orthorhombic Ti₃GeO₈ (100) surface (Cmmm) by DFT (r2SCAN) => E_vac − E_VBM 7.80 eV
CdInSbTe (Pmn21), (010) surface by r2SCAN+rVV10 => E_vac − E_VBM 4.91 eV
tetragonal Zn₃MnS₄ (114) surface (P4̄m2) by DFT (r2SCAN) => E_vac − E_VBM 6.10 eV
AgMnF6 (P-1), (010) surface by r2SCAN+U => E_vac − E_VBM 9.18 eV
InAsSe3 (Cmc21), (010) surface by r2SCAN+rVV10 => E_vac − E_VBM 5.69 eV
YZrF7 (P21), (001) surface by DFT (r2SCAN) => E_vac − E_VBM 10.45 eV
Ba2Sr(PO4)2 (R-3m), (0001) surface by DFT (r2SCAN) => E_vac − E_VBM 4.13 eV
wulfenite (lead molybdate) (I4₁/a), (101) surface plane by DFT (r2SCAN) => E_vac − E_VBM 6.19 eV
orthorhombic Co₂Mn₃O₈ (010) surface (Pmn2₁) by DFT (r2SCAN) => E_vac − E_VBM 6.09 eV
zinc-blende AlAs (F-43m), (110) surface by DFT (r2SCAN) => E_vac − E_VBM 5.62 eV [measured: AlAs (F-43m): ionisation energy = 6 eV]
tetragonal MgAl₂SnN₄ (102) surface (I4̄2m) by DFT (r2SCAN) => E_vac − E_VBM 4.91 eV
monoclinic Ag₃Hf₂F₁₄ (100) surface (C2/m) by DFT (r2SCAN) => E_vac − E_VBM 8.16 eV
triclinic Li₂BiSe₃ (011̄) surface (P1̄) by DFT (r2SCAN) => E_vac − E_VBM 5.26 eV
monoclinic ZnCrF₅ (110) surface (C2/c) by r2SCAN+U => E_vac − E_VBM 8.00 eV
tetragonal AgCd₂AlSe₄ (101) surface (I4̄2m) by DFT (r2SCAN) => E_vac − E_VBM 5.78 eV
tetragonal CaAg₂SnS₄ (001) surface (P4̄2m) by DFT (r2SCAN) => E_vac − E_VBM 5.73 eV
BaAg2O2 (I41/amd), (100) surface by DFT (r2SCAN) => E_vac − E_VBM 4.10 eV
Ca2MnO4 (I4/mmm), (001) surface by DFT (r2SCAN) => E_vac − E_VBM 4.49 eV
beta-V2O5 (P21/m), (001) surface by r2SCAN+rVV10 => E_vac − E_VBM 9.09 eV
trigonal CdZn₄S₅ (112̄0) surface (P3m1) by DFT (r2SCAN) => E_vac − E_VBM 6.27 eV
Ba2CaMoO6 (Fm-3m), (110) surface by DFT (r2SCAN) => E_vac − E_VBM 5.11 eV
SrCa(O2)2 (C2/m), (100) surface by DFT (r2SCAN) => E_vac − E_VBM 5.31 eV
Sr3(AsO4)2 (R-3m), (0001) surface by r2SCAN+rVV10 => E_vac − E_VBM 4.91 eV
monoclinic NaHoCl₄ (010) surface (P2/c) by r2SCAN+rVV10 (remark: 4f levels left out) => E_vac − E_VBM 7.74 eV
orthorhombic ZnBe₂Te₃ (010) surface (Imm2) by DFT (r2SCAN) => E_vac − E_VBM 5.49 eV
monoclinic BaSrSiS₄ (101̄) surface (P2₁/m) by r2SCAN+rVV10 => E_vac − E_VBM 4.71 eV
monoclinic CaLaCrTiO₆ (010) surface (Pc) by r2SCAN+U => E_vac − E_VBM 5.37 eV
tetragonal BaSr₂Ti₂O₇ (001) surface (I4/mmm) by DFT (r2SCAN) => E_vac − E_VBM 3.94 eV
trigonal Sn₂Te₃ (0001) surface (P3̄1m) by r2SCAN+rVV10 => E_vac − E_VBM 5.61 eV
tetragonal Ba₅Bi₂O₂ (112) surface (P4/mmm) by r2SCAN+rVV10 => E_vac − E_VBM 3.06 eV
cubic SiN₂ (100) surface (Pa3̄) by DFT (r2SCAN) => E_vac − E_VBM 6.10 eV
Ni3(AsO4)2 (Cmce), (131) surface by r2SCAN+U => E_vac − E_VBM 6.93 eV